{"compound": "Ge3SiO8", "space_group": "Cmmm, no. 65", "method": "rigid-ion Morse (force field)", "energy relative to the Immm ordering [meV/atom]": -1.157}
{"compound": "Li2PdO2", "space_group": "C2/m, no. 12", "method": "DFT-LDA", "remark": "doubtful: it includes the strain energy of another functional's geometry", "energy relative to the Immm ordering [meV/atom]": 211.6}
{"compound": "Sn3S2Se", "space_group": "C2/c, no. 15", "method": "r²SCAN", "remark": "doubtful: it includes the strain energy of another functional's geometry", "energy relative to the Immm ordering [meV/atom]": -0.746}
{"compound": "Sn3GeO8", "space_group": "Cmmm", "method": "PBE+D3(BJ)", "remark": "doubtful: it includes the strain energy of another functional's geometry", "energy relative to the Immm ordering [meV/atom]": -4.454}
{"compound": "Ti2VCN2", "space_group": "C2", "system": "Imm2 order", "method": "PET-MAD-S 1.6 (machine-learned potential)", "energy relative to the Immm ordering [meV/atom]": -5.721}
{"compound": "GeSi3O8", "space_group": "Pmm2", "method": "SevenNet-l3i5 (machine-learned potential)", "energy relative to the Immm ordering [meV/atom]": 8.505}
{"compound": "Hf3TiO8", "space_group": "Pmmm, no. 47", "method": "GGA-PBE", "remark": "doubtful: it includes the strain energy of another functional's geometry", "energy relative to the Immm ordering [meV/atom]": 13.27}
{"compound": "Co2NiSi6", "space_group": "C2/m, no. 12", "system": "C2/m-type ordering", "method": "GFN1-xTB (tight binding)", "energy relative to the Immm ordering [meV/atom]": 1.207}
{"compound": "HfNb2CN2", "space_group": "C2", "method": "PET-OMat-S (machine-learned potential)", "energy relative to the Immm ordering [meV/atom]": -16.95}